crystal  symmetry  system  theory  remark  b(⁹¹Zr) (axial hf coupling, A∥ = a + 2b) [MHz]
zircon (ZrSiO4)  -  complex formed by a N atom occupying an O lattice site and a N atom occupying an O lattice site, charge +1, spin 1/2, about C1 symmetry, nucleus: Zr with 6 O at 2.06 to 2.42 Å and 2 N at 2.16 to 2.25 Å, 2.16 Å from the atom with the most spin  HSE06  a lower, rearranged state exists; the isotropic part lacks core polarization  -2.54
monoclinic zirconium dioxide  P2_1/c, monoclinic  complex formed by a Ti atom occupying a Zr lattice site and an O vacancy, charge +1, spin 1/2, on the O site with 3 Zr at a mean 2.09 Å, about C1 symmetry, nucleus: Zr with 7 O at 2.07 to 2.31 Å, 3.34 Å from the atom with the most spin  PBEsol on HSE06 geometries  hardly checked against measurements for such a metal; the isotropic part lacks core polarization  -0.48
quartz (silica)  P3_221, trigonal  complex formed by a Hf atom occupying a Si lattice site and a Zr atom occupying a Si lattice site, charge +1, spin 1/2, about C1 symmetry, nucleus: Zr with 6 O at 1.90 to 2.82 Å, part of the defect, 2.19 Å from the atom with the most spin  DD-PBE0 on HSE06 geometries  the isotropic part lacks core polarization  -0.25
ordered Hf0.5Zr0.5O2  Pc, monoclinic  complex formed by a F atom occupying an O lattice site and a Sr atom occupying a Hf lattice site, polar orthorhombic phase, Hf and Zr in alternate (001) planes, charge 0, spin 1/2, on the O site with 2 Hf and 1 Zr at a mean 2.11 Å, about C1 symmetry, nucleus: Zr with 7 O at 2.06 to 2.21 Å, 3.18 Å from the atom with the most spin  r2SCAN on HSE06 geometries  this charge is never the stable one; the defect's images may have set the spin's place; the isotropic part lacks core polarization; in a test radical the isotropic part was over 25% off the all-electron value  0.35
diamond (carbon)  -  substitutional Zr impurity, charge +1, spin 1/2, about Cs symmetry, nucleus: Zr with 12 C at 1.90 to 2.65 Å, part of the defect, 1.9 Å from the atom with the most spin  r2SCAN on HSE06 geometries  the isotropic part lacks core polarization; in a test radical the isotropic part was over 25% off the all-electron value  -25.2
AlN (aluminum nitride)  -  complex formed by a Ga atom occupying an Al lattice site and a Zr atom occupying an Al lattice site, charge 0, spin 1/2, about Cs symmetry, nucleus: Zr with 5 N at 2.06 to 2.72 Å, part of the defect and with the most spin  r2SCAN on HSE06 geometries  hardly checked against measurements for such a metal; the orbital term is left out, and may be large; the isotropic part lacks core polarization; in a test radical the isotropic part was over 25% off the all-electron value  16.0
ferroelectric orthorhombic hafnia  -  complex formed by a C atom occupying an O lattice site and a Zr atom occupying a Hf lattice site, charge +1, spin 1/2, on the O site with 4 Hf at a mean 2.18 Å, about C1 symmetry, nucleus: Zr with 7 O at 1.97 to 2.80 Å and 1 C at 2.25 Å, part of the defect, 2.25 Å from the atom with the most spin  PBEsol on HSE06 geometries  the electron may be partly the host's own; the isotropic part lacks core polarization  -0.46